Computed values

Formula	Symmetry	Case	Theory	Result
(110)-oriented tetragonal SrHN surface	#107	15.9 Å film	r2SCAN+SOC	γ_surf 0.28 J/m2
hexagonal SnInNi6	#187	neutral Ni vacancy (site 2 of 2), 24-atom cell	LAK	DOS near E_F (about ±0.4 eV) 1.008 states/eV per atom